DFT results

Q: What does PBEsol give for the (110) tetragonal Ti5RuFe4 surface [P4/mmm, tetragonal] (4.2 Å slab)?
A: The mean nearest-neighbour (NN) spacing is 2.365 Å, the slab thickness between the outermost nuclei is 2.083 Å and the shortest interatomic contact is 2.340 Å.

Q: What does PBEsol give for the (010) M-type gadolinium tantalate surface (5.5 Å slab)?
A: The mean nearest-neighbour (NN) spacing is 1.914 Å, the slab thickness between the outermost nuclei is 4.666 Å and the shortest interatomic contact is 1.845 Å.

Task: estimate the r2SCAN result for the (100) tetragonal MgRu2Ge2 surface [I4/mmm, tetragonal] (4.2 Å slab).
Answer: mean nearest-neighbour (NN) spacing 2.487 Å, slab thickness between the outermost nuclei 2.936 Å and shortest interatomic contact 2.441 Å

Q: What does PBEsol give for the (0001) surface of Fe2Al [P-3m1] (10.2 Å film)?
A: The mean nearest-neighbour (NN) spacing is 2.366 Å, the slab thickness between the outermost nuclei is 8.790 Å and the shortest interatomic contact is 2.249 Å.

Task: estimate the r2SCAN result for the (001) tetragonal Mo2VO6 surface [P4_2/mnm, tetragonal] (12.5 Å slab).
Answer: mean nearest-neighbour (NN) spacing 1.922 Å

Q: What does r2SCAN give for the (010) surface of Ti6VRh5 [Cmmm] (12.9 Å film)?
A: The mean nearest-neighbour (NN) spacing is 2.593 Å, the slab thickness between the outermost nuclei is 10.89 Å and the shortest interatomic contact is 2.519 Å.

Q: What does r2SCAN give for the (010) orthorhombic BaCu2Al surface [Pmmn, orthorhombic] (3.5 Å slab)?
A: The mean nearest-neighbour (NN) spacing is 2.590 Å, the slab thickness between the outermost nuclei is 2.329 Å and the shortest interatomic contact is 2.329 Å.

Q: What does PBEsol give for a (110)-cut slab of magnesium fluoride (MgF2) (thickness ≈ 10 Å, Cl substituted for the outermost F)?
A: The mean nearest-neighbour (NN) spacing is 2.024 Å, the z_max − z_min of the atomic positions is 10.32 Å and the nearest-neighbour distance from a substitution site to the rest of the slab is 2.342 Å.

Task: estimate the r2SCAN result for the (110) tetragonal TiVMoCo surface [P4mm, tetragonal] (6.4 Å slab).
Answer: mean nearest-neighbour (NN) spacing 2.476 Å, slab thickness between the outermost nuclei 4.348 Å and shortest interatomic contact 2.351 Å

Task: estimate the r2SCAN result for the (11-20) trigonal BaInTeO6 surface [P312, trigonal] (8.2 Å slab).
Answer: mean nearest-neighbour (NN) spacing 2.000 Å, slab thickness between the outermost nuclei 7.594 Å and shortest interatomic contact 1.831 Å

Q: What does HSE06 give for the (110) surface of CdZnS2 [Pna21] (10.3 Å film)?
A: The mean nearest-neighbour (NN) spacing is 2.344 Å, the slab thickness between the outermost nuclei is 10.54 Å and the shortest interatomic contact is 2.245 Å.

Q: What does HSE06 give for the (100) monoclinic Pb5S3Se2 surface [C2/m, monoclinic] (12.2 Å slab)?
A: The mean nearest-neighbour (NN) spacing is 2.798 Å, the slab thickness between the outermost nuclei is 11.52 Å and the shortest interatomic contact is 2.715 Å.